{"formula": "HfTa2AlC2", "sg": "P6_3/mmc, hexagonal", "case": "C-site B, 1/16 substitution", "xc": "HSE", "D(E) averaged from about 0.4 eV below to about 0.4 eV above EF [states/eV per atom]": 0.225}
{"formula": "Ti2GaN", "sg": "P6_3/mmc, hexagonal", "case": "N-site C, with 12.5% carbon", "xc": "GGA-PBEsol", "D(E) averaged from about 0.4 eV below to about 0.4 eV above EF [states/eV per atom]": 0.418}
{"formula": "TaNb6C3N4", "sg": "Cm, monoclinic", "case": "neutral Ta antisite on the Nb site (site 6 of 6), cell size N_atoms = 42", "xc": "r²SCAN+SOC", "D(E) averaged from about 0.4 eV below to about 0.4 eV above EF [states/eV per atom]": 0.458}
{"formula": "Ag2AuVS4", "sg": "I-42m", "xc": "GGA-PBEsol", "D(E) averaged from about 0.4 eV below to about 0.4 eV above EF [states/eV per atom]": 0.274}
{"formula": "Cu3Si2", "sg": "R-3m, rhombohedral", "case": "neutral vacant Cu site (next to 6 Cu and 6 Si), cell size N_atoms = 35", "xc": "vdW-DF3-opt2", "D(E) averaged from about 0.4 eV below to about 0.4 eV above EF [states/eV per atom]": 0.309}
{"formula": "MgCdHf2Pt3", "sg": "Pm, monoclinic", "xc": "TASK", "D(E) averaged from about 0.4 eV below to about 0.4 eV above EF [states/eV per atom]": 0.293}
{"formula": "IrAl3", "sg": "Pnma, orthorhombic", "case": "Al-site In (site 1 of 2), 1/24 substitution", "xc": "r²SCAN", "D(E) averaged from about 0.4 eV below to about 0.4 eV above EF [states/eV per atom]": 0.223}
{"formula": "InSb-IV", "sg": "Cmcm, orthorhombic", "case": "In-site Ru (site 1 of 2), 1/12 substitution", "xc": "r²SCAN", "remark": "doubtful", "D(E) averaged from about 0.4 eV below to about 0.4 eV above EF [states/eV per atom]": 0.429}
{"formula": "B2 RhGa", "sg": "Pm-3m, cubic", "case": "neutral vacant Rh site, cell size N_atoms = 32", "xc": "r²SCAN", "D(E) averaged from about 0.4 eV below to about 0.4 eV above EF [states/eV per atom]": 0.324}
{"formula": "ZrTiNbN3", "sg": "C2/c", "xc": "vdW-DF", "D(E) averaged from about 0.4 eV below to about 0.4 eV above EF [states/eV per atom]": 0.425}
{"formula": "BaPtAl2", "sg": "R3m", "case": "neutral Al vacancy (site 1 of 2), 32-atom cell", "xc": "HSE", "D(E) averaged from about 0.4 eV below to about 0.4 eV above EF [states/eV per atom]": 0.547}
{"formula": "SrInB2O6", "sg": "R-3", "case": "neutral O interstitial, 40-atom cell", "xc": "HSE", "D(E) averaged from about 0.4 eV below to about 0.4 eV above EF [states/eV per atom]": 0.334}
{"formula": "VPd14Ga", "sg": "P4/mmm, tetragonal", "case": "neutral Ga antisite on the Pd site (site 5 of 5), cell size N_atoms = 32", "xc": "r²SCAN", "D(E) averaged from about 0.4 eV below to about 0.4 eV above EF [states/eV per atom]": 0.885}
{"formula": "NaInGe", "sg": "F-43m, cubic", "xc": "r²SCAN-L", "D(E) averaged from about 0.4 eV below to about 0.4 eV above EF [states/eV per atom]": 0.075}
{"formula": "Zr3Ti2Pt3", "sg": "P6_3/mcm, hexagonal", "xc": "LDA", "D(E) averaged from about 0.4 eV below to about 0.4 eV above EF [states/eV per atom]": 1.097}
{"formula": "Zr2TaNbTe8", "sg": "P-3m1, trigonal", "xc": "HSEsol", "D(E) averaged from about 0.4 eV below to about 0.4 eV above EF [states/eV per atom]": 0.392}